Calculated properties

N,N'-diisopropylacetamidine adsorbed on bare Cu(111), coverage 0.67 per nm², intact; vdW-DF2; closest bonding distance of adsorbate N to surface Cu 2.35 angstrom